First-principles data

According to TASK, N substituting for O near the a-Al<sub>2</sub>O<sub>3</sub>/a-InGaZnO<sub>4</sub> interface (in the amorphous Al<sub>2</sub>O<sub>3</sub>, 2.7 Å away from interface 1) (remark: one site in one model; a metastable level in HSE06; includes a wider rearrangement of the stack; the same calculation in HSE06 missed its lab check) has a transition level above valence band of amorphous InGaZnO4 (+3/+2) of 1.01 eV, a transition level above valence band of amorphous InGaZnO4 (+2/+1) of 1.33 eV, a transition level above valence band of amorphous InGaZnO4 (+1/0) of 0.42 eV and a transition level above valence band of amorphous InGaZnO4 (0/-1) of 0.39 eV.